Computed values

| Formula | System | Theory | Remark | Result |
|---|---|---|---|---|
| gas-phase abstraction Rh(acac)(cod) + OH → Rh(cyclo[CH2CH2CHCHCH2CHCHCH])(acac) + H2O | acac: acetylacetonate, cod: 1,5-cyclooctadiene | transition-state theory with Eckart tunneling on ωB97M-V//ωB97X-D3(BJ) | not checked against measurements; overstated, as the saddle lies below the reactants | log10 k_HPL at 100 °C (k in cm³/molecule/s) -9.8; log10 k_HPL at 200 °C (k in cm³/molecule/s) -10.5; log10 k_HPL at 300 °C (k in cm³/molecule/s) -10.9; log10 k_HPL at 400 °C (k in cm³/molecule/s) -11.2 |
| single Ti atom on free-standing monolayer 1H-MoSe2 with a V_MoSe6 vacancy complex (one Mo and its six Se neighbours missing) | at the site with the largest binding energy | r2SCAN+rVV10 | - | vertical distance from the sheet midplane 0.00 Å; Bader charge of Ti 1.45 e; Hirshfeld magnetic moment of Ti 0.03 μB; total magnetic moment 0 μB; nearest-neighbor Ti–Se distance 2.52 Å; nearest-neighbor Ti–Mo distance 2.77 Å |
| adsorbed SiH4 on a bare β-Mo2N (001) surface | adsorbed as the whole molecule, 0.69 per square nanometre | RPBE | the surface is metastable, as it has a lower form; at best metastable, as a reacted form is lower in r2SCAN+rVV10 | shortest interfacial Si-N bond, adsorbate Si to substrate N 1.77 Å |
| amorphous In-Ga-Zn-O (In:Ga:Zn = 1:3:2) | Ga atom (bonded to 4 O; 3.88 Å from the defect) at an O vacancy (charge +2; the missing O was bonded to 1 In, 1 Ga and 2 Zn; nearest metals In at 2.4 Å, Zn at 2.5 Å, Zn at 2.8 Å, Ga at 3.0 Å and Ga at 3.3 Å) | DFT (r2SCAN) | not checked against measurements; a learned potential made the glass; without the cell's charged background, about 0.2 eV higher per unit of positive charge; with the core hole its sign may differ | initial-state Ga 1s core-level shift (CLS) from the mean Ga binding energy in the defect-free film 0.19 eV; ΔE_B(Ga 1s, initial state) with respect to the same site in the defect-free cell 0.03 eV |
| gaseous tris(dimethylamido)bismuth (Bi(NMe2)3) | Bi atom (bonded to 3 N), isolated molecule | r2SCAN ΔSCF on r2SCAN+rVV10 geometries | its lab check passed, but lacked some of these elements; its calibration, in a metal, may not carry over | Bi 4f7/2 BE (vs. E_vac, one-point calibration to experiment) 163.76 eV |
| surface-bound CH3CH2CH2CH3 on aluminum-terminated Al3Ti(110) | - | detailed balance with unit sticking on rev-vdW-DF2 | this method missed its lab check on binding energies | lg(k_des/s⁻¹) at T = 200 °C 12.2; lg(k_des/s⁻¹) at T = 300 °C 12.6; lg(k_des/s⁻¹) at T = 400 °C 13.0 |
| gaseous ethylbenzene (PhEt) | C atom (bonded to H and 2 C; the highest in binding energy of 3 such; one of 2 alike), isolated molecule | PBEsol ΔSCF on r2SCAN+rVV10 geometries | - | C 1s BE (vs. E_vac, one-point calibration to experiment) 290.19 eV; C 1s CLS relative to C coordinated to 4 H in an isolated CH4 molecule -0.65 eV |
| HfCl4 adsorbed on hydroxylated MgO(111), with 13.1 bridging OH per nm² | coverage 1.09 per nm², intact | r2SCAN+rVV10 | not checked against measurements | E_ad (negative values indicate attraction to the surface) -2.52 eV |
| gas-phase dissociative ionization e⁻ + Si(NMe2)3 → Si(NMe2)2⁺ + NMe2 + 2 e⁻ | - | PBE0-D3(BJ)//ωB97X-D3(BJ) | not checked against measurements | thermochemical onset at 0 K 9.38 eV |
| bare copper(111) | H2 adsorbed on a full inhibitor layer of 2,2,6,6-tetramethyl-3,5-heptanedione (enol) (bound by Hthd → C11H19O2* + ½ H2; 1.3 per nm²), A = 1.48 nm² per cell | r2SCAN+rVV10 | - | d_min(H_molecule–Cu_surface) 2.00 Å; maximum H–H bond extension Δr/r_0 in the molecule on adsorption 4 %; net Bader charge on the adsorbed molecule -0.01 e |
| N vacancy near the interface of Si3N4 on the polar faces of Al0.25Ga0.75N | 2.3 Å inside the a-Si3N4 layer, measured from interface 2 with the N-face (000-1) of Al0.25Ga0.75N, site bonded to 3 Si atoms | TASK | one site in one model; one charge is only metastable; the glass itself may hold the carrier; the defect moves or rebonds away from this site; not converged with the cell's size; the same calculation in HSE06 missed its lab check | energy of the -1/-3 transition level relative to the valence-band edge of Al0.25Ga0.75N 4.65 eV; energy of the -2/-3 transition level relative to the valence-band edge of Al0.25Ga0.75N 3.99 eV |
| substitutional Mo atom in the top layer of W(100) | - | rev-vdW-DF2 | this method missed its lab check on pure metals | energy to replace one tungsten atom with molybdenum using the elemental solids as reservoirs -0.39 eV; impurity segregation energy, E(this site) − E(same site type 4.6 Å deep) -0.35 eV |